Calculated properties

At the PBEsol + Landauer transport level, the bcc Mo(110) / 7 atomic planes of N-terminated rock-salt TiN(111) / fcc Cu(111) junction (stack listed bottom to top, 10:9:12 surface unit cells, maximum strain 1.9%, twist between close-packed rows of successive crystals 0° then 29°) (remark: the same calculation in r2SCAN missed its lab check on sharp joins of pure metals; an idealized interface) shows a specific resistance of 4.75 fΩ m², a mean electron reflection probability (incident from the lower Mo) of 85.3 %, a mean electron reflection probability (incident from the upper Cu) of 84.0 % and a Landauer conductance per area of 0.1784 ×10¹⁵ S/m².

At the PBEsol with spin–orbit coupling + Landauer transport level, the Σ31 (651)[-111] symmetric tilt grain boundary in CsCl-type IrAl (remark: the same calculation in r2SCAN missed its lab check on pure metals' clean boundaries; may not be converged) shows a specific resistance of 6.47 fΩ m², a mean electron reflection probability of 66.5 % and a Landauer conductance per area of 0.1028 ×10¹⁵ S/m².

At the r²SCAN + Landauer transport level, the fcc Rh(111) / 14.2 O atoms per nm² / fcc Rh(111) junction (listed from the bottom up, close-packed rows parallel, the two leads twinned) (remark: this method missed its lab check on sharp joins of pure metals; an idealized interface; it has moments that may be an artifact; a lower structure may exist) shows a specific resistance of 0.660 fΩ m², a mean electron reflection probability of 58.9 % and a Landauer conductance per area of 0.8929 ×10¹⁵ S/m².

According to PBEsol + Landauer transport, fcc copper(111) electrodes sandwiching roughly 15 Å of melt-quenched TaN (lowest-energy configuration among 3 small samples, ordered bottom → top, parallel close-packed directions, leads aligned to each other) (remark: the same calculation in r2SCAN missed its lab check on sharp joins of pure metals; a learned potential made the glass) has a specific resistance of 5.81 fΩ m², a mean electron reflection probability of 86.6 % and a Landauer conductance per area of 0.1492 ×10¹⁵ S/m².

According to LAK + Landauer transport, the fcc Cu Σ11[11̄0](113) STGB (remark: the same calculation in r2SCAN missed its lab check) has a specific resistance of 0.0670 fΩ m², a mean electron reflection probability of 7.05 % and a Landauer conductance per area of 1.052 ×10¹⁵ S/m².

At the LDA + Landauer transport level, the bcc Mo(110) / 28.3 O atoms per nm² / bcc W(110) junction (bottom → top, ε_max = 0.3%, close-packed rows ∥) (remark: the same calculation in r2SCAN missed its lab check on sharp joins of pure metals; an idealized interface; its magnetic state is unsure) shows a specific resistance of 12.6 fΩ m², a mean electron reflection probability (incident from the lower Mo) of 93.9 %, a mean electron reflection probability (incident from the upper W) of 92.0 % and a Landauer conductance per area of 0.07357 ×10¹⁵ S/m².

According to r²SCAN + Landauer transport, the (336̄4)[11̄00] symmetric tilt grain boundary of hcp Ru (remark: this method missed its lab check; a lower structure may exist; may depend on the cell's size) has a specific resistance of 0.607 fΩ m², a mean electron reflection probability of 49.4 % and a Landauer conductance per area of 0.8150 ×10¹⁵ S/m².

At the r²SCAN + Landauer transport level, a ~10 Å melt-quenched Ta₂ON barrier between hcp Ru(0001) contacts (3 small samples computed, value for the lowest in energy, bottom layer written first and top layer last, close-packed atomic rows parallel) (remark: this method missed its lab check on sharp joins of pure metals; a learned potential made the glass) shows a specific resistance of 6.13 fΩ m², a mean electron reflection probability of 91.2 % and a Landauer conductance per area of 0.1488 ×10¹⁵ S/m².

At the LAK + Landauer transport level, the Σ33 (714)[11-2] symmetric tilt grain boundary in rock-salt TiN (remark: the same calculation in r2SCAN missed its lab check on pure metals' clean boundaries) shows a specific resistance of 1.19 fΩ m², a mean electron reflection probability of 59.6 % and a Landauer conductance per area of 0.5032 ×10¹⁵ S/m².

According to r²SCAN + Landauer transport, the asymmetric 45.0° grain boundary (4 -4 1)/(-1 -14 10) (Σ99) in bcc Mo (remark: this method missed its lab check) has a specific resistance of 0.936 fΩ m², a mean electron reflection probability (incident from the (4 -4 1) grain) of 52.3 %, a mean electron reflection probability (incident from the (-1 -14 10) grain) of 52.8 % and a Landauer conductance per area of 0.5613 ×10¹⁵ S/m².

According to PBEsol with spin–orbit coupling + Landauer transport, the Σ17 (530)[001] symmetric tilt grain boundary in C11b WSi2 (remark: the same calculation in r2SCAN missed its lab check on pure metals' clean boundaries; sensitive to the cell, as the crystal has few channels) has a specific resistance of 8.97 fΩ m², a mean electron reflection probability of 54.4 % and a Landauer conductance per area of 0.06064 ×10¹⁵ S/m².

According to r²SCAN + Landauer transport, the Σ49 (853)[-111] symmetric tilt grain boundary in fcc Al (remark: this method missed its lab check) has a specific resistance of 0.369 fΩ m², a mean electron reflection probability of 34.1 % and a Landauer conductance per area of 0.9255 ×10¹⁵ S/m².

At the LAK + Landauer transport level, the asymmetric 27.8° grain boundary (2 -8 7)/(-10 4 1) (Σ13) in L12 Ni3Si (remark: the same calculation in r2SCAN missed its lab check on pure metals' clean boundaries; may depend on the cell's size) shows a specific resistance of 6.48 fΩ m², a mean electron reflection probability (incident from the (2 -8 7) grain) of 69.5 %, a mean electron reflection probability (incident from the (-10 4 1) grain) of 68.4 % and a Landauer conductance per area of 0.1064 ×10¹⁵ S/m².

According to r²SCAN + Landauer transport, the (112̄3)[11̄00] symmetric tilt grain boundary of hcp Hf (remark: this method missed its lab check) has a specific resistance of 3.80 fΩ m², a mean electron reflection probability of 67.4 % and a Landauer conductance per area of 0.1774 ×10¹⁵ S/m².

At the PBEsol + Landauer transport level, the Σ11 (113)[1-10] symmetric tilt grain boundary in fluorite NiSi2 (remark: the same calculation in r2SCAN missed its lab check on pure metals' clean boundaries) shows a specific resistance of 2.40 fΩ m², a mean electron reflection probability of 58.2 % and a Landauer conductance per area of 0.2423 ×10¹⁵ S/m².

According to PBEsol + Landauer transport, the (505̄2) twin boundary of TaN with the WC structure (remark: the same calculation in r2SCAN missed its lab check on pure metals' clean boundaries; a lower structure may exist; sensitive to the cell, as the crystal has few channels) has a specific resistance of 109 fΩ m², a mean electron reflection probability of 82.8 % and a Landauer conductance per area of 0.007595 ×10¹⁵ S/m².